Simulation summary

According to SCAN, tetragonal ordered Cs$_{0.25}$K$_{0.25}$Na$_{0.5}$ in P4/mmm (remark: doubtful: it includes the strain energy of another functional's geometry) has a CsK$_3$–CsNa$_3$ mixing energy (P4/mmm endmembers as reference) of -0.180 meV atom⁻¹.